- Zr₂O₃S (Pca2₁): r2SCAN meta-GGA formation energy per atom -3.23 eV per atom
- SrCl₂F₄ (Fddd): PBE0 formation energy per atom -1.88 eV per atom